First-principles data

formula, case, theory, remark, result
Si dangling bond (backed by three O) with added Cl near the interface of SiO2 on Si0.5Ge0.5(001) strained to Si, 3.2 Å into the amorphous SiO2 from interface 2, HSE06 hybrid DFT, "one site in one model; the site was built around H, so may be tight; a lower structure may be missing; not checked against measurements", "binding energy of Cl relative to a free Cl atom (positive if bound), charge state 0 before and after binding 4.93 eV; E_b vs. free Cl atom (E_F = E_V of Si0.5Ge0.5, positive when bound) 4.93 eV; binding energy with respect to free atomic chlorine for a mid-gap Fermi level in Si0.5Ge0.5 (positive means favourable) 4.93 eV; E_bind(Cl) (isolated-atom reference, exothermic positive, E_F = E_CBM of Si0.5Ge0.5) 4.93 eV"
a Si dangling bond (backed by three C) with added Cl near the interface of Al2O3 on 4H-SiC(0001), "0.9 Å into the 4H-SiC from interface 1, the Si face, (0001), of 4H-SiC against Al2O3", HSE06 hybrid DFT, "one site in one model; the site was built around H, so may be tight; a lower structure may be missing; the passivant also bonds to other atoms; not checked against measurements", "binding energy of Cl relative to a free Cl atom (positive if bound), charge state 0 before and after binding 4.24 eV; Cl binding energy E_b (vs. free atom, positive = bound, E_F at the 4H-SiC VBM) 2.59 eV; binding energy relative to an isolated Cl atom with the Fermi level at midgap of 4H-SiC (positive = bound) 4.16 eV; E_b vs. free Cl atom (E_F = E_c of 4H-SiC, > 0 if bound) 3.65 eV"
an In dangling bond (backed by two P and one O) with added Cl near the interface of HfO2 on In-terminated InP(001), "1.0 Å into the InP from interface 2, the lower cation-terminated (001) face of InP against HfO2", HSE06 hybrid DFT, "one site in one model; the carrier is trapped on other atoms nearby; the site was built around H, so may be tight; a lower structure may be missing; the passivant also bonds to other atoms; not checked against measurements", "binding energy of Cl relative to a free Cl atom (positive if bound), charge state 0 before and after binding 3.47 eV"